{"formula": "tetragonal Fe2Pt3Pd3", "sg": "P4mm, #99", "xc": "EAM (force field)", "elastic stiffness constant C44 [GPa]": 95.66, "Poisson's ratio (Hill)": 0.361}
{"formula": "CaAgP", "sg": "P-62m", "xc": "SevenNet-0 (machine-learned potential)", "elastic stiffness constant C44 [GPa]": 20.67, "Poisson's ratio (Hill)": 0.346, "vL (polycrystal) [km s⁻¹]": 4.504, "S-wave velocity of the polycrystalline material [km s⁻¹]": 2.184, "Debye temperature derived from elastic moduli [K]": 268.0}
{"formula": "Si5CGe4", "sg": "I-4m2", "xc": "PET-OMAD-S (machine-learned potential)", "elastic stiffness constant C44 [GPa]": 64.21}
{"formula": "trigonal Zn6SeTe5", "sg": "P3m1, #156", "xc": "MACE-MPA-0+D3(BJ) (machine-learned potential)", "elastic stiffness constant C44 [GPa]": 15.89, "Poisson's ratio (Hill)": 0.332}
{"formula": "rhombohedral BeSnAs2", "sg": "R3m, #160", "xc": "PET-MAD-S 1.6 (machine-learned potential)", "elastic stiffness constant C44 [GPa]": 34.62}
{"formula": "trigonal Pb3S2Se", "sg": "P-3m1, #164", "xc": "PET-MAD-S 1.6 (machine-learned potential)", "elastic stiffness constant C44 [GPa]": 40.32, "Poisson's ratio (Hill)": 0.293, "vL (polycrystal) [km s⁻¹]": 3.380, "S-wave velocity of the polycrystalline material [km s⁻¹]": 1.829, "Debye temperature derived from elastic moduli [K]": 200.9}
{"formula": "tetragonal HfTaC2", "sg": "P4/mmm, #123", "xc": "PET-OMat-S (machine-learned potential)", "elastic stiffness constant C44 [GPa]": 168.6}
{"formula": "trigonal HfTa2C3", "sg": "P-3m1, #164", "xc": "SevenNet-0 (machine-learned potential)", "elastic stiffness constant C44 [GPa]": 176.7}
{"formula": "hexagonal Ta3WN4", "sg": "P-6m2, #187", "xc": "PET-OMAD-S (machine-learned potential)", "elastic stiffness constant C44 [GPa]": 176.8, "Poisson's ratio (Hill)": 0.261}
{"formula": "hexagonal TaNbC2", "sg": "P-6m2, #187", "xc": "PET-OMat-S (machine-learned potential)", "elastic stiffness constant C44 [GPa]": 59.73, "Poisson's ratio (Hill)": 0.328}
{"formula": "tetragonal Cd5S2Se2Te", "sg": "I-4m2, #119", "xc": "SevenNet-0 (machine-learned potential)", "elastic stiffness constant C44 [GPa]": 16.85, "Poisson's ratio (Hill)": 0.368, "vL (polycrystal) [km s⁻¹]": 3.429, "S-wave velocity of the polycrystalline material [km s⁻¹]": 1.565, "Debye temperature derived from elastic moduli [K]": 169.8}
{"formula": "tetragonal ZnCd4S4Te", "sg": "I-4m2, #119", "xc": "Stillinger-Weber (force field)", "elastic stiffness constant C44 [GPa]": 30.79, "ω_max(Γ) of the simulation cell [cm-1]": 427.5, "excess enthalpy over a mechanical mixture of I-4m2 Zn5S4Te and I-4m2 Cd5S4Te [meV atom⁻¹]": 9.927}